Simulation summary

Compound; Space group; Theory; net magnetization [μB per atom]
monoclinic RbC4O3N2H4Br; P21/c; DFT (r2SCAN); 0.0
monoclinic BNi5Si; Cc; DFT (r2SCAN); 0.0